DFT results

La2Pt4Zn3Ag (C222, No. 21); DFT-r2SCAN; average distance between Ag and its 8 nearest neighbours 2.793 Å